DFT results

ordered Hf0.5Zr0.5SnSe4 [P-1]
functional: HSE06+D3(BJ)
ΔH_mix relative to HfSnSe4 (P-1) and ZrSnSe4 (P-1): 0.171 meV/atom

Hf2Ni12P7 [P-6], W substitutional on Hf (W_{Hf}) (18-fold site), 1-in-4 replacement
functional: HSE06
energy of substitution: 3.36 eV

MgLa7 [Fm-3m], neutral La vacancy (next to 12 La), 32-atom cell
functional: r²SCAN+SOC
density of states within about 0.4 eV of the Fermi energy: 1.293 states/eV per atom

ordered LaAs0.5Sb0.25P0.25 [P4/mmm]
functional: PBEsol
ΔH_mix relative to La2AsSb (P4/mmm) and La2AsP (P4/mmm): 25.39 meV/atom

Cu4Pd [C2/m], Au substitutional on Pd (Au_{Pd}), 1-in-6 replacement
functional: HSE06
density of states within about 0.4 eV of the Fermi energy: 0.236 states/eV per atom

AgCu9 [C2/m]
functional: r²SCAN
density of states within about 0.2 eV of the Fermi energy: 0.287 states/eV per atom

ordered GaSe0.5S0.5 [Pmn2_1], 2D slab, 2L
functional: HSE06+D3
calculated bandgap: 2.69 eV

Co2Ga2IrMn2Ni [P-4m2]
functional: r²SCAN
magnetic moment per atom: 1.17 μB/atom

ordered CdS0.4Se0.6 (11-20) [R3m], film 8.5 angstroms in thickness
functional: HSE06
calculated bandgap: 2.36 eV

D03 Fe3Ga, Hg substitutional on Ga (Hg_{Ga}), 1-in-8 replacement
functional: r²SCAN
cell length a: 5.834 Å
doped-site bond distance d_avg, averaged over the 8 nearest neighbours: 2.596 Å
ΔV_atom/V_atom: 2.054 %

six-layer hexagonal BaO3Ru
functional: BEEF-vdW
remark: doubtful: it includes the strain energy of another functional's geometry
formation energy: -1.85 eV/atom

Cl2GeY2 [R-3m], 2D slab, 1 ML
functional: LDA
remark: doubtful: it includes the strain energy of another functional's geometry
formation energy: -1.80 eV/atom